First-principles data

* gas-phase ligand exchange NiCp(NO) + AlH3 → NiH(NO) + AlH2Cp: ωB97X-D3(BJ) (remark: spin-contaminated) d(Ni–H) of the new bond in the first product 1.55 angstrom, Mayer bond order of the new Ni-H bond in the first product 0.97, q$_{Hirshfeld}$(Ni) in product 1 0.20 e